Simulation summary

We ran GGA-PBEsol on a two-dimensional (2D) nanosheet of WSTe and found that its electron affinity (EA) is 3.71 eV.